DFT results

the Pt vacancy on Al/Pt-terminated fluorite PtAl2(110), ideal cut
functional: RPBE
remark: the same calculation in r2SCAN missed its lab check on pure metals' adatoms; a lower path may exist; may not be converged with the cell's size; this ideal face wouldn't be stable in equilibrium
Em∥, migration barrier in the [-110] direction: 1.42 eV
effective diffusion barrier along [-110], formation energy plus migration barrier, stoichiometric crystal at 300 °C: 2.34 eV